DFT results

bare (100) face of TiN, surface Ti atom (bonded to 5 N, and to N of the adsorbate; 0.2 Å above the adsorbate-free surface's top heavy atom) beside intact adsorbed NO, 0.86 nm⁻² coverage
functional: r2SCAN ΔSCF on r2SCAN+rVV10 geometries
remark: its lab check passed, but had no case like this; its calibration, in a metal, may not carry over
Ti 2p3/2 XPS peak position on a Fermi-referenced binding-energy scale calibrated with one measured line: 454.63 eV

clean C54-TiSi2(001), surface Ti atom (bonded to 8 Si, and to O of the adsorbate; level with the adsorbate-free surface's top heavy atom; one of 2 alike) beside intact adsorbed EtCOOH, 0.64 nm⁻² coverage
functional: RPBE ΔSCF on r2SCAN+rVV10 geometries
remark: its lab check passed, but had no case like this; the thin slab distorts; the surface is metastable, as it has a lower form; its calibration, in a metal, may not carry over; a bond of the surface opens
Ti 2p3/2 XPS peak position on a Fermi-referenced binding-energy scale calibrated with one measured line: 453.90 eV